DFT results

Calculations on MnHgTe2 (space group R3m) with DFT (PBEsol) (remark: not the ground state) yield a mean Fermi velocity of 2.717 10⁵ m/s and a largest spin moment on one atom of 4.113 μB. With optB88-vdW, we obtain for TiS (titanium(II) sulfide) (space group P-6m2) a mean Fermi velocity of 2.186 10⁵ m/s.